With r2SCAN+rVV10, we obtain for Co6Al5Ga3 (space group Pm) (Pm order with 58% unlike pairs) (remark: doubtful: it includes the strain energy of another functional's geometry) an E_rel (reference: Pm ordering, 75% unlike pairs) of 2.506 meV/atom.
With optPBE-vdW, we obtain for Hf2CoNiSi2Ge2 (space group P1) (P1 order with 38% unlike pairs) (remark: doubtful: it includes the strain energy of another functional's geometry) an E_rel (reference: Pm ordering, 75% unlike pairs) of -5.792 meV/atom.